Simulation summary

amorphous P10Te64Se26 | r²SCAN+rVV10 (remark: a learned potential made the glass) | harmonic phonon specific heat at 500 K 0.233 kJ/(kg K) | harmonic phonon specific heat at 600 K 0.234 kJ/(kg K)
amorphous Ge0.1Te0.9O2 | r²SCAN+rVV10 (remark: a learned potential made the glass) | harmonic phonon specific heat at 100 K 0.184 kJ/(kg K) | harmonic phonon specific heat at 150 K 0.256 kJ/(kg K) | harmonic phonon specific heat at 200 K 0.309 kJ/(kg K) | harmonic phonon specific heat at 250 K 0.349 kJ/(kg K) | harmonic phonon specific heat at room temperature 0.378 kJ/(kg K) | harmonic phonon specific heat at 400 K 0.416 kJ/(kg K)